Simulation summary

## SrCd2Br6 (Pbcn)
DFT-r2SCAN results
energy separation to the next band at the valence band maximum: 0.01 eV
minimum interband spacing to the next-higher band over near-edge electron states: 0.33 eV
closest approach in energy of the top valence band to the next lower band around the VBM: 0.00 eV
energy separation between the CBM and the opposite-spin conduction band edge: 0.00 eV
splitting between the spin-up and spin-down valence band maxima: 0.00 eV

## CdPbSb2As4P8 (Pnma)
DFT-r2SCAN results
atomic volume: 25.3 Å^3/atom

## RhF2 (P2_1/c)
DFT-r2SCAN results
atomic volume: 13.1 Å^3/atom

## ZrRhP (Pnma)
DFT-r2SCAN results
E_form: -1.40 eV atom⁻¹

## La3YSb2 (001) surface (P-4m2)
r²SCAN+rVV10 results
surface formation energy: 0.77 J/m^2

## Pt-covered Rh(111) at a strain of +2%
PBE results
d-band center: -2.51 eV
E_exch with layer 2 (minimum): 0.30 eV
ΔE(OH) − ΔE_scaling(OH): 0.13 eV
ORR overpotential: 0.640 V

## YbPt (Pm-3m)
r²SCAN+rVV10 results
highest magnetic moment on any atom: 0.38 μ_B
μ0M: 0.11 T
Fermi-level spin polarization magnitude: 83 %
ferromagnetic stabilization energy relative to the lowest competing magnetic order: 4 meV per magnetic atom

## K2BeO2 (001) surface (P2_1/c)
DFT-r2SCAN results
valence band maximum below the vacuum level: 1.91 eV

## CuGeI3 (P3m1)
r²SCAN+rVV10 results
atomic volume: 32.0 Å^3/atom

## RaCu (R-3m)
optB86b-vdW results
calculated electronic band gap: 0.00 eV

## K2CuScCl6 (R3)
rev-vdW-DF2 results
density: 2.42 g/cm^3

## SrPtBe (P6_3/mmc)
DFT-r2SCAN results
net magnetic moment μ: 0.00 μ_B/atom